Calculated properties

When In2Se5 (space group Cc) is calculated with HSE06 with spin–orbit coupling, the intrinsic carrier concentration at 900 K is 7.8e+14 per cm³. When CaMgTe2 (space group R-3m) is calculated with HSE06 with spin–orbit coupling, the intrinsic carrier concentration at 900 K is 1.3e+14 per cm³. We ran HSE06 with spin–orbit coupling on Ba2ZnAsN (space group P21/m) and found that its intrinsic carrier concentration at 600 K is 4.5e+14 per cm³. When antiperovskite Yb3PbO is calculated with HSE06 with spin–orbit coupling, the intrinsic carrier concentration at 300 K is 1.1e+18 per cm³, the intrinsic carrier concentration at 600 K is 1.3e+19 per cm³ and the intrinsic carrier concentration at 900 K is 3.7e+19 per cm³. When Sr3P14 (space group P21/c) is calculated with r2SCAN with spin–orbit coupling, the intrinsic carrier concentration at 900 K is 1.8e+15 per cm³. When La3BiO3 (space group C2/m) is calculated with r2SCAN with spin–orbit coupling (remark: The undoped crystal's own electrons and holes change the coefficient by 10 μV/K or more up to 10¹⁸ per cm³ at 600 K and up to 10¹⁹ at 900 K, and the second set's often at heavier doping and lower temperature too. Those values hang on the gap, and on giving electrons and holes the same relaxation time. r2SCAN usually makes a gap too narrow), the intrinsic carrier concentration at 300 K is 9.6e+13 per cm³. We ran HSE06 with spin–orbit coupling on SrNb2O4 (space group Pbcm) and found that its intrinsic carrier concentration at 900 K is 1.1e+15 per cm³. When SrInAsO (space group P63mc) is calculated with r2SCAN with spin–orbit coupling, the intrinsic carrier concentration at 600 K is 4.1e+13 per cm³.